Computed values

1. ordered HgS$_{0.25}$Te$_{0.75}$ (#115), Hg-site Ag (next to 4 Te), 1 in every 16 substituted: DFT-r2SCAN (remark: doubtful: the moment doesn't fit the electron count, so bands are partly filled on this k-mesh) net spin moment of the cell 0.511 μB, largest spin moment on one atom 0.065 μB
2. CaNO2Ta (I4/mcm, no. 140), tungsten substitutional on tantalum, 1 in 8: r2SCAN+rVV10 (remark: doubtful: the moment doesn't fit the electron count, so bands are partly filled on this k-mesh) net spin moment of the cell 0.510 μB, largest spin moment on one atom 0.237 μB
3. ζ-Nb$_{2}$O$_{5}$, Nb-site La, 1 in every 8 substituted: DFT (LDA) net spin moment of the cell 2 μB, largest spin moment on one atom 0.866 μB
4. AlFeMgO$_{4}$ (#74), O-site Cl (next to 2 Al, 1 Fe and 1 Mg), 1 in every 16 substituted: DFT-r2SCAN (remark: doubtful) net spin moment of the cell 0.092 μB, largest spin moment on one atom 4.053 μB
5. hafnon (HfSiO$_{4}$), Hf-site Au, 1 in every 8 substituted: LMBJ net spin moment of the cell 1 μB, largest spin moment on one atom 0.395 μB
6. AlBN$_{2}$ (#115), neutral Al vacancy, periodic cell with 32 atoms: mBJ (remark: doubtful) net spin moment of the cell 0.953 μB, largest spin moment on one atom 0.370 μB
7. fergusonite NbYO$_{4}$ (#15), Nb-site Sn, 1 in every 4 substituted: r2SCAN+rVV10 net spin moment of the cell 1 μB, largest spin moment on one atom 0.251 μB
8. LuF3 (Pm-3m), Ca substituting for Lu, 1 in 8: r2SCAN+D3(BJ)-ATM net spin moment of the cell 0.979 μB, largest spin moment on one atom 0.129 μB
9. VSe$_{2}$, Se-site I in a sheet, I doping level: 12.5%: PBEsol+SOC net spin moment of the cell 2.993 μB, largest spin moment on one atom 0.806 μB, largest orbital moment on one atom, in size 0.032 μB
10. TlGeSbBr6 (P312), neutral Cu interstitial, 27-atom cell: PBEsol+D3 (remark: doubtful: the moment doesn't fit the electron count, so bands are partly filled on this k-mesh) net spin moment of the cell 0.739 μB, largest spin moment on one atom 0.061 μB
11. YGaF6 (Fm-3m), neutral Y vacancy, 32-atom cell: r2SCAN+rVV10 net spin moment of the cell 3 μB, largest spin moment on one atom 0.417 μB
12. BaMoO4 (C2/c), Ca substituting for Mo, 1 in 4: DFT-PBEsol net spin moment of the cell 3.999 μB, largest spin moment on one atom 0.731 μB
13. MnAg$_{2}$F$_{6}$ (#12), Ag-site Pb, 1 in every 6 substituted: WC+U net spin moment of the cell 10 μB, largest spin moment on one atom 3.130 μB
14. HfFe$_{2}$PbO$_{6}$ (#38), O-site H (next to 1 Fe and 1 Hf), H doping level: 5.56%: HLE16 (remark: not the ground state) net spin moment of the cell 29 μB, largest spin moment on one atom 3.920 μB
15. CBiO$_{3}$, neutral C vacancy in a sheet, periodic cell with 40 atoms: DFT-r2SCAN net spin moment of the cell 4 μB, largest spin moment on one atom 0.778 μB
16. LaHCl$_{2}$ (#160), neutral La vacancy, periodic cell with 28 atoms: N12 net spin moment of the cell 1.001 μB
17. La3InO6 (Cmc21), Pb substituting for In, 1 in 4: r2SCAN+rVV10 net spin moment of the cell 1 μB, largest spin moment on one atom 0.277 μB
18. Pb3Zr2TiO9 (P3m1), neutral Ti-on-Pb antisite (site 2 of 3), 30-atom cell: DFT-PBEsol net spin moment of the cell 2 μB, largest spin moment on one atom 0.942 μB
19. delafossite CuScO$_{2}$ (#166), O-site As, As doping level: 7.14%: optPBE-vdW net spin moment of the cell 0.999 μB, largest spin moment on one atom 0.169 μB
20. RuBa$_{2}$N$_{2}$ (#139), neutral interstitial Ru, periodic cell with 25 atoms: SCAN+rVV10 (remark: doubtful: the moment doesn't fit the electron count, so bands are partly filled on this k-mesh) net spin moment of the cell 3.698 μB, largest spin moment on one atom 0.826 μB
21. CaO, Ca-site Bi, 1 in every 16 substituted: rVV10 net spin moment of the cell 0.998 μB, largest spin moment on one atom 0.259 μB
22. wolframite-type InVO4 (P2/c), Zn substituting for V, 1 in 4: PBEsol+U net spin moment of the cell 0.999 μB, largest spin moment on one atom 0.638 μB
23. AgBO$_{2}$ (#122), O-site P, 1 in every 16 substituted: N12 (remark: doubtful: the moment doesn't fit the electron count, so bands are partly filled on this k-mesh) net spin moment of the cell 0.706 μB, largest spin moment on one atom 0.107 μB
24. MnMgC$_{2}$O$_{6}$ (#148), O-site N, 1 in every 18 substituted: DFT-r2SCAN net spin moment of the cell 14 μB, largest spin moment on one atom 4.430 μB
25. Bi$_{2}$Sr$_{2}$O$_{5}$ (#14), neutral Bi vacancy, periodic cell with 36 atoms: DFT-r2SCAN net spin moment of the cell 1 μB, largest spin moment on one atom 0.873 μB
26. metacinnabar (HgS), Hg-site Pt, 1 in every 16 substituted: r2SCAN+rVV10 net spin moment of the cell 2.074 μB, largest spin moment on one atom 0.788 μB
27. B$_{4}$P$_{3}$Sb (#38), neutral interstitial Sb, periodic cell with 64 atoms: DFT-HSE06 net spin moment of the cell 0.999 μB, largest spin moment on one atom 0.192 μB
28. Ga$_{4}$N$_{3}$P (#121), neutral N vacancy (site 2 of 2), periodic cell with 32 atoms: WC (remark: doubtful: the moment doesn't fit the electron count, so bands are partly filled on this k-mesh) net spin moment of the cell 0.556 μB, largest spin moment on one atom 0.064 μB
29. In$_{2}$MgSe$_{4}$ (#111), neutral In vacancy, periodic cell with 28 atoms: DFT-PBEsol net spin moment of the cell 0.926 μB, largest spin moment on one atom 0.116 μB
30. ordered Hf$_{0.5}$Zr$_{0.5}$S$_{1.5}$Te$_{0.5}$ (#10), Hf-site Sb (4-fold site), 1 in every 4 substituted: r2SCAN+D3(BJ) (remark: doubtful) net spin moment of the cell 0.375 μB, largest spin moment on one atom 0.054 μB
31. AuBaSb (#194), Ba-site Y, 1 in every 8 substituted: DFT-r2SCAN (remark: doubtful) net spin moment of the cell 0.000 μB, largest spin moment on one atom 0.000 μB
32. K2PdF6 (P-3m1), neutral F vacancy, 27-atom cell: AM05 net spin moment of the cell 1 μB, largest spin moment on one atom 0.611 μB